Simulation summary

When Ir3Li (P4/mmm) is calculated with SevenNet-l3i5 (machine-learned potential), the bulk modulus K is 256 GPa.

When AsF6O2P (P-1) is calculated with HSE06+D3(BJ), the bulk modulus K is 11 GPa.

We ran HSE06 on AlCoPt2 (P4/mmm) and found that its bulk modulus K is 201 GPa.

We ran r2SCAN+D3(BJ) on V4Se4BrCl3 (Cm) and found that its bulk modulus K is 32 GPa.

When CaGaHf (P4/nmm) is calculated with PET-MAD-S 1.6 (machine-learned potential), the bulk modulus K is 54 GPa.

When Cu3TaS2Te2 (Cmm2) is calculated with r²SCAN, the bulk modulus K is 38 GPa.

When CaO3Zn2 (P63mc) is calculated with PET-MAD-S 1.6 (machine-learned potential), the bulk modulus K is 113 GPa.

When HfInNbZn (P4mm) is calculated with HSE03, the bulk modulus K is 123 GPa.

When GaRuSc (Imma) is calculated with PBEsol, the bulk modulus K is 151 GPa.

We ran PET-OMAD-S (machine-learned potential) on B4Nb2V (Immm) and found that its bulk modulus K is 246 GPa.

When In2MgS2Se2 (P1) is calculated with PET-MAD-S 1.6 (machine-learned potential), the bulk modulus K is 32 GPa.

We ran PBEsol on AlAs2In2N (P3m1) and found that its bulk modulus K is 74 GPa.

When Cd3Zn4S7 (R3m) is calculated with PET-OMat-S (machine-learned potential), the bulk modulus K is 60 GPa.

When LiBaAs (P-6m2) is calculated with PBEsol, the bulk modulus K is 38 GPa.

We ran PET-MAD-S 1.6 (machine-learned potential) on CsLaTe2 (P63/mmc) and found that its bulk modulus K is 24 GPa.

When Mg3Pd6Sc2Zr (Immm) is calculated with PET-OMAD-S (machine-learned potential), the bulk modulus K is 111 GPa.